Calculated properties

| Compound | Symmetry | Method | Cell volume per atom [A^3/atom] |
|---|---|---|---|
| SnHfSSe3 | No. 6 | rVV10 | 26.2 |
| AuPt3La4Ge8 | No. 8 | PBEsol | 20.9 |
| PtCo5RhIrRu2 | No. 8 | MACE-MPA-0 (machine-learned potential) | 13.0 |
| Al2Pd2Mg | No. 2 | PBEsol | 15.9 |
| Zn2Co4ZrHf3 | No. 5 | r2SCAN | 15.3 |
| 1T-niobium disulphide | No. 164 | HSE06+D3(BJ) | 17.7 |
| Ni6PtFe2 | No. 12 | MACE-MPA-0 (machine-learned potential) | 11.8 |
| Pt5CdSi | P4/mmm | PBEsol | 15.6 |